Calculated properties

1. CH₃-covered Al/Cu-terminated η2-CuAl(001) surface (axes b < c < a), slab cell with a surface area of 1.23 nm²: r²SCAN+rVV10//rev-vdW-DF2 (remark: not checked against measurements; the surface itself rearranges; at best metastable in rev-vdW-DF2; may be far too high, as forms that rebuild the surface were set aside) mean adsorption energy (per adsorbate, negative for favorable adsorption) at a surface density of 10.6 nm⁻² -1.66 eV
2. Al/Cu-terminated θ-CuAl₂(101) slab with adsorbed AlCl, slab cell with a surface area of 1.41 nm²: r²SCAN+rVV10//rev-vdW-DF2 (remark: not checked against measurements; lies above a mixture of thinner and denser layers in rev-vdW-DF2) mean adsorption energy (per adsorbate, negative for favorable adsorption) at a surface density of 2.8 nm⁻² -2.43 eV